Simulation summary

## Cd2HgS4Sn in I-42m
r²SCAN results
strong-absorption onset (α = 10 μm⁻¹): 1.686 eV
optical reflectivity at a wavelength of 589 nm: 16.46 %
index of refraction n for 589 nm light: 1.972
imaginary part of the refractive index at 589 nm: 0.781
index of refraction n for 193 nm light: 1.920
imaginary part of the refractive index at 193 nm: 1.720

## Pb2GeO4 in I4/mmm
mBJ results
strong-absorption onset (α = 10 μm⁻¹): 3.728 eV
optical reflectivity at a wavelength of 589 nm: 16.61 %
index of refraction n for 589 nm light: 2.376
imaginary part of the refractive index at 589 nm: 0.000
index of refraction n for 193 nm light: 2.622
imaginary part of the refractive index at 193 nm: 1.327